DFT results

r2SCAN meta-GGA run on C15 TbMn2 (Fd-3m) finished: maximum atomic-sphere spin moment excluding 4f moments = 3.89 Bohr magnetons, energy of the lowest competing magnetic order relative to the lowest altermagnetic order = -15 meV per magnetic atom
r2SCAN meta-GGA run on ErCo4B4 (P42/nmc) finished: maximum atomic-sphere spin moment excluding 4f moments = 0.63 Bohr magnetons, energy of the lowest competing magnetic order relative to the lowest altermagnetic order = -30 meV per magnetic atom
r2SCAN meta-GGA run on Sm2Fe2O3Se2 (I4/mmm) finished: maximum atomic-sphere spin moment excluding 4f moments = 3.17 Bohr magnetons, energy of the lowest competing magnetic order relative to the lowest altermagnetic order = -37 meV per magnetic atom
r2SCAN+U run on PrVO3 (P21/c) finished: maximum atomic-sphere spin moment excluding 4f moments = 1.49 Bohr magnetons, energy of the lowest competing magnetic order relative to the lowest altermagnetic order = -1.0 meV per magnetic atom
r2SCAN+rVV10 run on Tb7MnBr12 (R-3, #148) finished: maximum atomic-sphere spin moment excluding 4f moments = 2.85 Bohr magnetons
r2SCAN meta-GGA run on Dy2Tc2O7 (Fd-3m) finished: maximum atomic-sphere spin moment excluding 4f moments = 1.70 Bohr magnetons, energy of the lowest competing magnetic order relative to the lowest altermagnetic order = -6.6 meV per magnetic atom
r2SCAN meta-GGA run on DyCoC (P42/mmc) finished: maximum atomic-sphere spin moment excluding 4f moments = 1.33 Bohr magnetons, energy of the lowest competing magnetic order relative to the lowest altermagnetic order = -144 meV per magnetic atom
r2SCAN meta-GGA run on Sm2Fe3Si5 (P4/mnc) finished: maximum atomic-sphere spin moment excluding 4f moments = 1.06 Bohr magnetons, energy of the lowest competing magnetic order relative to the lowest altermagnetic order = -1.6 meV per magnetic atom
r2SCAN+U run on Er2Cu2O5 (Pna21, #33) finished: maximum atomic-sphere spin moment excluding 4f moments = 0.67 Bohr magnetons, average spin splitting in the highest 1 eV of occupied states = 0.009 eV, splitting between spin-up and spin-down bands averaged over the bottom 1 eV of empty states = 0.00 eV, energy of the lowest competing magnetic order relative to the lowest altermagnetic order = 0.3 meV per magnetic atom
r2SCAN meta-GGA run on Tm-123 (Tm-123) finished: maximum atomic-sphere spin moment excluding 4f moments = 0.42 Bohr magnetons
r2SCAN meta-GGA run on SmCr2B6 (Immm) finished: maximum atomic-sphere spin moment excluding 4f moments = 1.05 Bohr magnetons
r2SCAN meta-GGA run on HoFeGe2 (P21/m, #11) finished: maximum atomic-sphere spin moment excluding 4f moments = 1.71 Bohr magnetons
r2SCAN meta-GGA run on Dy3BeCrS7 (P63, #173) finished: maximum atomic-sphere spin moment excluding 4f moments = 2.62 Bohr magnetons, average spin splitting in the highest 1 eV of occupied states = 0.016 eV, splitting between spin-up and spin-down bands averaged over the bottom 1 eV of empty states = 0.019 eV, energy of the lowest competing magnetic order relative to the lowest altermagnetic order = 0.0 meV per magnetic atom
r2SCAN+U run on BaHo2CoO5 (Pnma, #62) finished: maximum atomic-sphere spin moment excluding 4f moments = 2.49 Bohr magnetons, energy of the lowest competing magnetic order relative to the lowest altermagnetic order = -0.9 meV per magnetic atom
r2SCAN+U run on Tm2Cu(SO4)2(TeO3)2 (P-1, #2) finished: maximum atomic-sphere spin moment excluding 4f moments = 0.72 Bohr magnetons
r2SCAN meta-GGA run on Tm2Fe12P7 (P-6, #174) finished: maximum atomic-sphere spin moment excluding 4f moments = 2.71 Bohr magnetons
r2SCAN+U run on TmVO3 (Pnma, #62) finished: maximum atomic-sphere spin moment excluding 4f moments = 1.46 Bohr magnetons, average spin splitting in the highest 1 eV of occupied states = 0.013 eV, splitting between spin-up and spin-down bands averaged over the bottom 1 eV of empty states = 0.003 eV, energy of the lowest competing magnetic order relative to the lowest altermagnetic order = 3.5 meV per magnetic atom
r2SCAN meta-GGA run on TbMnGe (Pnma) finished: maximum atomic-sphere spin moment excluding 4f moments = 3.85 Bohr magnetons, energy of the lowest competing magnetic order relative to the lowest altermagnetic order = -36 meV per magnetic atom
r2SCAN+rVV10 run on Cs2Tb2NpSe6 (C2/m, #12) finished: maximum atomic-sphere spin moment excluding 4f moments = 3.05 Bohr magnetons
r2SCAN meta-GGA run on DyFeSi (P4/nmm, #129) finished: maximum atomic-sphere spin moment excluding 4f moments = 2.34 Bohr magnetons
r2SCAN+U run on Ba2NdCu2NbO8 (P4/mmm, #123) finished: maximum atomic-sphere spin moment excluding 4f moments = 0.60 Bohr magnetons
r2SCAN meta-GGA run on Nd3IrO7 (Pm, #6) finished: maximum atomic-sphere spin moment excluding 4f moments = 0.80 Bohr magnetons, energy of the lowest competing magnetic order relative to the lowest altermagnetic order = -0.9 meV per magnetic atom
r2SCAN meta-GGA run on Er-123 (Ba2ErCu3O7) finished: maximum atomic-sphere spin moment excluding 4f moments = 0.43 Bohr magnetons
r2SCAN meta-GGA run on PrCr2B6 (Immm) finished: maximum atomic-sphere spin moment excluding 4f moments = 1.18 Bohr magnetons
r2SCAN meta-GGA run on Pr2Fe2Si2C (C2/m) finished: maximum atomic-sphere spin moment excluding 4f moments = 1.64 Bohr magnetons
r2SCAN meta-GGA run on Pr3Ni13B2 (P6/mmm) finished: maximum atomic-sphere spin moment excluding 4f moments = 0.49 Bohr magnetons
r2SCAN+U run on BaHo2NiO5 (Immm, #71) finished: maximum atomic-sphere spin moment excluding 4f moments = 1.60 Bohr magnetons
r2SCAN meta-GGA run on PrCoGe (P4/nmm, #129) finished: maximum atomic-sphere spin moment excluding 4f moments = 1.51 Bohr magnetons
r2SCAN+U run on Ba2NdMoO6 (P-1) finished: maximum atomic-sphere spin moment excluding 4f moments = 0.52 Bohr magnetons
r2SCAN meta-GGA run on PrCo2B2C (I4/mmm, #139) finished: maximum atomic-sphere spin moment excluding 4f moments = 1.20 Bohr magnetons
r2SCAN meta-GGA run on TbMn4Al8 (I4/mmm, #139) finished: maximum atomic-sphere spin moment excluding 4f moments = 2.75 Bohr magnetons, energy of the lowest competing magnetic order relative to the lowest altermagnetic order = -66 meV per magnetic atom
r2SCAN+U run on orthorhombic erbium chromite finished: maximum atomic-sphere spin moment excluding 4f moments = 2.37 Bohr magnetons, average spin splitting in the highest 1 eV of occupied states = 0.021 eV, splitting between spin-up and spin-down bands averaged over the bottom 1 eV of empty states = 0.015 eV, energy of the lowest competing magnetic order relative to the lowest altermagnetic order = 2.2 meV per magnetic atom